First-principles data

| Compound | Space group | Theory | Formation energy [eV/atom] | measured |
|---|---|---|---|---|
| spinel Co3O4 | - | r²SCAN+U | -1.31 | formation enthalpy = -892 kJ/mol (cubic) |
| AgIr(SO4)2 | C2/m | r2SCAN | -1.08 | - |
| KCuTeO5 | P2_1/m | r²SCAN+rVV10 | -1.19 | - |
| Y3Pd20Ge6 | Fm-3m | r2SCAN | -0.68 | - |
| Be2B2O5 | Cmc2_1 | HSE06 | -2.61 | - |
| LuSeCl | Pmmn | r²SCAN+D4 | -2.32 | - |
| Cr2Mo3O12 | C2/c | r²SCAN+U | -2.06 | - |
| Cu2InGaO4 | P-3m1 | HSE06 | -1.27 | - |
| Be31InPTe31 | Cm | r2SCAN | -0.45 | - |
| Ca4V9C19 | Cmmm | r2SCAN | -0.27 | - |
| Cs3Ta6Sn2Sb4 | C2/m | r²SCAN+rVV10 | -0.29 | - |
| Mg4InO4N | I4/m | HSE06 | -2.08 | - |
| Mg11GaSe8S4 | P1 | HSEsol | -1.35 | - |
| Cs2AgCl3 | Pnma | r²SCAN+rVV10 | -1.78 | - |
| L12 CoNi3 | Pm-3m | r2SCAN | 0.02 | - |
| LuScO3 | P6_3cm | r2SCAN | -3.81 | - |